## η-trimanganese dinitride, +3% (001) biaxial strain, out-of-plane dimension fixed
HSE06 hybrid DFT results
calculated band gap: 0.00 eV

## CaBiAsO6 (P312, No. 149)
DFT (PBEsol) results
static dielectric constant: 12.3